Simulation summary

formula; symmetry; case; theory; electron affinity [eV]
trigonal MgZnO2(11-20) surface; No. 156; d_slab = 9.8 Å; PBEsol; 3.71